{"formula": "gaseous ZnEt(tBu)", "case": "name: (tert-butyl)(ethyl)zinc", "xc": "B2GP-PLYP-D3(BJ)//ωB97X-D3(BJ)", "remark": "not checked against measurements", "adiabatic ionization energy [eV]": 7.55}
{"formula": "Si(111), with one F on each top Si atom", "case": "etch step (*Si)3SiF + H(g) → (*Si)2SiHF + *Si• (H• breaking the Si-Si back bond), 1.15 nm² cell", "xc": "r2SCAN+rVV10", "remark": "not checked against measurements; its electronic state is in doubt", "reaction energy (from the separated reactants to the product) [eV]": -0.96}
{"formula": "Cl-terminated Si0.5Ge0.5(100)-(2×1) with one Cl per dimer atom", "case": "etch step (*Si)GeCl3 → *SiCl + GeCl2(g) (GeCl2 leaving; once the site has reacted with 2 HCl), Ge center with initial d(Ge–Cl) = 2.15, 2.16, 2.16 Å and d(Ge–Si) = 2.45 Å, breaking both the 2.16 and 2.45 Å bonds, cell area 1.22 nm²", "xc": "HSE06-D3(BJ)//r2SCAN+rVV10", "remark": "not checked against measurements; includes the strain of a crowded layer; may include the relief of strain in an etched pit; one random arrangement of the alloy", "reaction energy (to the adsorbed products, before desorption) [eV]": -0.16}
{"formula": "surface reaction Co(CO)2_ads → Co(CO)_ads + CO_ads on CoSi2(111), Si termination", "xc": "r2SCAN+rVV10//rev-vdW-DF2", "remark": "the same calculation in rev-vdW-DF2 missed its lab check", "activation barrier from the adsorbed reactant [eV]": 0.02}
{"formula": "β-Si3N4", "sg": "P63/m, #176", "case": "Ti on the Si site (TiSi), charge -1, spin 1/2, about Cs symmetry, nucleus: Ti with 4 N at 1.93 to 1.99 Å, part of the defect and with the most spin", "xc": "r2SCAN on HSE06 geometries", "remark": "transition-metal guests' couplings missed their lab check; the orbital term is left out, and may be large; in a test radical the isotropic part was over 25% off the all-electron value", "axial ⁴⁷Ti hyperfine coupling b (A∥ = a + 2b) [MHz]": -13.6}
{"formula": "Al(CH3)Br2(ads) on Al3Ta(110) with Al termination", "xc": "rev-vdW-DF2", "remark": "this method missed its lab check on binding energies", "harmonic free energy of adsorption at 10 Pa (200 °C) [eV]": -0.75, "harmonic free energy of adsorption at 10 Pa (300 °C) [eV]": -0.48, "harmonic free energy of adsorption at 10 Pa (400 °C) [eV]": -0.22}
{"formula": "a free-standing (110) film of 5 cation layers cut from tetragonal (P42/nmc) HfO2", "case": "indexed on a 3.6 × 3.6 × 5.2 Å cell, bare, held to its symmetry", "xc": "PBEsol on r2SCAN+rVV10 geometries", "remark": "not checked against measurements", "energy of the crystal that it was cut from relative to the bulk monoclinic (P21/c) phase [meV per cation]": 134.8}
{"formula": "Ti_Si in NiSi2(111) (Si termination, depth 1.4 Å)", "xc": "r2SCAN+rVV10 on rescaled rev-vdW-DF2 geometries", "remark": "the same calculation in rev-vdW-DF2 missed its lab check on pure metals", "substitution energy (Ti taken from solid Ti, Si returned to solid Si) [eV]": -0.08, "segregation energy (from the like site 4.6 Å deep, negative if this site is favored) [eV]": 0.39}
{"formula": "freestanding Hf0.5Zr0.5O2 membrane with (001) faces and 6 cation layers, derived from the polar oIII polymorph (Pca2_1)", "case": "polar axis c, Hf and Zr in alternate planes, 1×2 cell, with 2 × (OH⁻ added on the positive face and H⁺ added on the negative face), doped with 2 La for Hf and 1 O vacancy per 53 Å² cell, dopants in the middle layers", "xc": "r2SCAN on r2SCAN+rVV10 geometries", "remark": "not checked against measurements; the doped film is only metastable; sensitive to the arrangement of H; its sign can depend on which middle layer the dopants took", "change on doping in the vacuum-level step (polarization's positive face minus polarization's negative face) [eV]": -0.09}
{"formula": "monoclinic ZrO2", "sg": "P21/c", "case": "interstitial N, charge +2, spin 1/2, about C1 symmetry, nucleus: Zr with 7 O at 2.03 to 2.28 Å, 2.96 Å from the atom with the most spin", "xc": "r2SCAN on HSE06 geometries", "remark": "the isotropic part is numerically unsure by about 3 MHz; the isotropic part lacks core polarization; in a test radical the isotropic part was over 25% off the all-electron value", "isotropic ⁹¹Zr hyperfine coupling a [MHz]": -13.8}
{"formula": "reaction TaH3Cp2* → TaH3(Cp)* + (Cp)* on Si-terminated TaSi2(10-12)", "xc": "r2SCAN+rVV10//rev-vdW-DF2", "remark": "this method puts whole depositions too far uphill; the surface itself rearranges", "reaction energy (each species adsorbed separately) [eV]": -1.23}
{"formula": "InGaZnO4 quenched into the amorphous state at 270 K ps⁻¹", "case": "O atom (bonded to 2 In and 1 Zn; 3.75 Å from the defect) at interstitial H (charge -1; as a hydroxyl; nearest metals In at 2.6 Å, In at 2.7 Å, Ga at 2.8 Å, In at 2.8 Å and In at 3.0 Å)", "xc": "LAK on r2SCAN geometries", "remark": "such values missed their lab check; a learned potential made the glass; metals trap two of the electrons, and in HSE06 such forms are almost never as stable as charge +1; includes a lasting rearrangement of the glass", "quadrupole coupling C_Q of ¹⁷O [MHz]": 4.17}
{"formula": "tetragonal (P42/nmc) ZrO2 with Ti on 6.25% of the cation sites", "case": "clamped to the polar phase's (111) plane at -3% biaxial strain, in its own lowest orientation, one quasi-random Zr30Ti2O64 cell", "xc": "DFT-r2SCAN", "remark": "the same calculation in r2SCAN+rVV10 missed its lab check; the tetragonal cell is distorted, and is tetragonal only on average", "energy relative to the polar Pca21 film [meV per formula unit]": -43.3}
{"formula": "the reaction Ru(acac)(CO)2* → Ru(CO)2* + acac* on Al-terminated RuAl(100)", "case": "acac: acetylacetonate", "xc": "r2SCAN+rVV10//rev-vdW-DF2", "remark": "this method puts whole depositions too far uphill", "reaction energy (each species adsorbed separately) [eV]": 0.15}
{"formula": "wurtzite Zn0.67Mg0.33O with Sc on 4.17% of the cation sites and compensating vacancies on 2.08% of the cation sites", "case": "stress-free, one quasi-random Zn29Mg16Sc2O48 cell, single domain", "xc": "DFT-PBEsol", "remark": "not checked against measurements", "elastic constant C11 [GPa]": 188, "elastic constant C12 [GPa]": 113, "elastic constant C13 [GPa]": 95, "elastic constant C33 [GPa]": 149, "elastic constant C44 [GPa]": 41}
{"formula": "In-Ga-Zn oxide (amorphous, 4:2:3 metal atomic ratio)", "case": "In atom (neighbours O at 2.13, 2.14, 2.18, 2.20, 2.20 and 2.26 Å; nearest metal Ga at 3.04 Å; 3.17 Å from the defect) at interstitial H (charge +1; as a hydroxyl; nearest metals Ga at 2.4 Å, In at 2.7 Å, Ga at 2.8 Å, In at 2.8 Å and In at 2.8 Å)", "xc": "DFT-r2SCAN", "remark": "such values missed their lab check, which had only other elements; a learned potential made the glass; the sign means little, as η is near 1", "quadrupole coupling C_Q of ¹¹⁵In [MHz]": -40, "field-gradient asymmetry η": 0.90}
{"formula": "N interstitial in an Ru(0001)/amorphous Al2O3/Ru(0001) stack", "case": "1.1 Å from the outermost atomic plane of the electrode at interface 1, 10.5×10¹³ cm⁻²", "xc": "LAK", "remark": "one site in one model", "number of Bader electrons that the electrode gains from the defect": -0.88, "Bader charge of the N atom [e]": -0.98}
{"formula": "indium-doped β-Ga2O3 (C2/m) at a doping level of 6.3×10²⁰ cm⁻³ (1.67% of the gallium sites)", "case": "neutral dopant in a periodic supercell, site coordinated by 6 O, undoped r2SCAN lattice parameters, without SOC", "xc": "TASK on r2SCAN geometries", "remark": "the same calculation in HSE06 missed its lab check", "calculated change in the band gap on doping (between the host-like band edges) [eV]": 0.009}
{"formula": "single Cl atom on freestanding graphene with a pore formed by removing one C₆ ring and replacing the 6 edge atoms with N", "xc": "transition-state theory on r2SCAN+rVV10", "remark": "not checked against measurements; rough, by a factor of ten or more; no tunnelling", "log10 of the rate of crossing the barrier through the sheet in s⁻¹ (from where it lands, 25 °C)": 1.6, "log10 of the prefactor for crossing the barrier through the sheet in s⁻¹ (from where it lands, 25 °C)": 11.9, "log10 of the rate of crossing the barrier through the sheet in s⁻¹ (from where it lands, 400 °C)": 7.4, "log10 of the prefactor for crossing the barrier through the sheet in s⁻¹ (from where it lands, 400 °C)": 11.9}
{"formula": "gas-phase dissociative ionization e⁻ + Cu(nacnac)(NH3) → Cu(NH3) + nacnac⁺ (rearranged) + 2 e⁻", "case": "nacnac: N,N'-dimethyl-2,4-pentanediiminato", "xc": "ωB97M-V//ωB97X-D3(BJ)", "remark": "not checked against measurements", "thermochemical threshold energy at 0 K [eV]": 8.12}
{"formula": "bare zinc-blende ZnS(110)", "case": "surface Zn atom (bonded to 4 S; 2.0 Å below the surface's top heavy atom; one of 6 alike)", "xc": "PBEsol ΔSCF on r2SCAN+rVV10 geometries", "remark": "its lab check passed, but had no case like this; its calibration, in a metal, may not carry over", "core-level Zn 2p3/2 binding energy (from the vacuum level, calibrated to one measured line) [eV]": 1027.18}
{"formula": "gaseous HfCl3(OMe)", "xc": "PBE0-D3(BJ)", "Hf-Cl distance (centre to ligand) [Å]": 2.326, "Hf-O distance (centre to ligand) [Å]": 1.860, "intrinsic atomic orbital charge on the central Hf [e]": 1.33, "Bader charge on the central Hf [e]": 2.50}
{"formula": "aqueous cleavage of the Si-O bond of Si(CH3)3-OSi(OH)3 (a cluster model of a silylated oxide or low-k film) by H2SO4", "case": "microsolvated by 3 additional H2O, c(preassociated etchant) = 1 mol/L, direct path without an adduct", "xc": "PBE0-D3(BJ)/SMD//B3LYP-D4", "remark": "this method missed its lab check", "Gibbs energy barrier at 25 °C (largest rise from the reactants or any minimum reached first) [kJ/mol]": 105.6, "log10 of the Eyring rate per bond in s⁻¹ (25 °C, 1 mol/L of preassociated etchant)": -5.7}
{"formula": "gas-phase reaction Si(NMe2)3(NiPr2) → Si(NHiPr)(NMe2)3 + propene", "xc": "CCSD(T)//PBE0-D3(BJ)", "remark": "not checked against measurements", "reaction enthalpy at 298 K [kJ/mol]": 47.4}